We ran optB88-vdW//rev-vdW-DF2 on the conversion of adsorbed Ru(CH3) and adsorbed oxygen into adsorbed Ru(CH2) and adsorbed OH on Ru(0001) (remark: this method puts whole depositions too far uphill) and found that its reaction energy (each species adsorbed separately) is 0.72 eV.

When the reaction N2* → 2 N* on Ni/Si-terminated NiSi(010) (axes b < a < c) is calculated with optB88-vdW//rev-vdW-DF2 (remark: not checked against measurements), the reaction energy (each species adsorbed separately) is -1.78 eV.

When the reaction SiI2N(C(CH3)(NCH3))(CH3)* → SiIN(C(CH3)(NCH3))(CH3)* + I* on Ru/Si-terminated CsCl-type RuSi(110) is calculated with RPBE//rev-vdW-DF2 (remark: not checked against measurements), the reaction energy (each species adsorbed separately) is -0.55 eV.

We ran r2SCAN+rVV10//rev-vdW-DF2 on the loss of one O atom from adsorbed MoOBr3 to the Mo(111) surface, leaving MoBr3* and O* (remark: this method puts whole depositions too far uphill) and found that its reaction energy (each species adsorbed separately) is -1.81 eV.

We ran r2SCAN+rVV10 on the reaction O-H* + AlMe2(OiPr) → O-AlMe(OiPr)* + CH4 (AlMe2(OiPr) = isopropoxodimethylaluminium) at a full inhibitor layer of aniline (bound by aniline + OH* → C6H6N* + H2O; 4.5 per nm²), less one molecule per cell, on amorphous Al2O3 with 7.2 OH/nm² (1.11 nm² surface unit cell) (remark: not checked against measurements; one patch of a glass that a learned potential made; other bonds change too; the slab has a lower form) and found that its reaction energy (from the separated reactants to the adsorbed products) is -1.36 eV and its reaction energy (from the separated reactants to the separated products) is -2.52 eV.

We ran rev-vdW-DF2 on the conversion of adsorbed N2H4 and adsorbed chlorine into adsorbed NH2NH and adsorbed HCl on Rh(111) (remark: not checked against measurements) and found that its reaction energy (each species adsorbed separately) is 1.12 eV.

We ran r2SCAN+rVV10//rev-vdW-DF2 on splitting of chemisorbed SiI2 into adsorbed SiI and an iodine adatom on Si-terminated CoSi2(111) (remark: not checked against measurements) and found that its reaction energy (each species adsorbed separately) is -0.65 eV.

We ran rev-vdW-DF2//r2SCAN+rVV10 on the reaction FC6H4NH2 → FC6H4NH2* (which only swaps a proton with the surface) on amorphous HfO2 with 6.7 OH/nm² (1.19 nm² surface unit cell) (remark: not checked against measurements; one patch of a glass that a learned potential made; other bonds change too; the step only swaps a proton, and leaves the molecule whole) and found that its reaction energy (from the separated reactants to the adsorbed products) is -1.17 eV.

When scission of CH3CHNCH3* into CH3CNCH3* and H* on the (011) face of IrSi terminated by Si (axes b < a < c) is calculated with optB88-vdW//rev-vdW-DF2 (remark: not checked against measurements), the reaction energy (each species adsorbed separately) is -0.25 eV.

We ran RPBE//rev-vdW-DF2 on the reaction TiI4* + AlH2* → AlH2I* + TiI3* on Al-terminated γ-TiAl(110) (remark: this method puts whole depositions too far uphill; may include the slab's own magnetism; an adsorbed state has a lower form, perhaps behind a barrier; a bond is so stretched that an adsorbate may be little more than its pieces) and found that its reaction energy (each species adsorbed separately) is -1.39 eV.

We ran r2SCAN+rVV10 on the reaction Ru(EtCp)2 → Ru(EtCp)* + EtCp* (Ru(EtCp)2 = bis(ethylcyclopentadienyl)ruthenium) at a full inhibitor layer of bis(dimethylamino)dimethylsilane (bound by SiMe2(NMe2)2 → SiC4H12N* + C2H6N*; 1.3 per nm²) on bare W(110) slab (1.48 nm² surface unit cell) (remark: not checked against measurements; the inhibitors move aside, over an unknown barrier) and found that its reaction energy (from the separated reactants to the adsorbed products) is 0.25 eV.

When the dissociation of adsorbed Al(CH3)2ClI into adsorbed Al(CH3)2I and Cl on the Al/Sc-terminated Al3Sc(111) surface is calculated with r2SCAN+rVV10//rev-vdW-DF2 (remark: this method puts whole depositions too far uphill), the reaction energy (each species adsorbed separately) is -0.23 eV.